Simulation summary

PET-OMat-S (machine-learned potential) gives Cd3Mg2SeTe4 [R3m] a lowest optical phonon frequency at Γ (imaginary shown as negative) of 19.08 cm-1, an average κL at 300 K of 4.143 W/m·K, a basal-plane (⊥ c) lattice thermal conductivity at T = 300 K of 4.400 W/m·K and a κl,avg (300 K, no isotope scattering) of 4.229 W/m·K. DFT (PBEsol) gives germanium disulfide (GeS2) [I-42d] a lowest optical phonon frequency at Γ (imaginary shown as negative) of 88.40 cm-1. SevenNet-0 (machine-learned potential) predicts that Ba3CaN2O [P4/mmm] has a lowest optical phonon frequency at Γ (imaginary shown as negative) of 26.33 cm-1. HSE12 gives MgSc3O [Pm-3m] (+4.5% shear strain between [110] and [001]) a lowest optical phonon frequency at Γ (imaginary shown as negative) of 212.0 cm-1.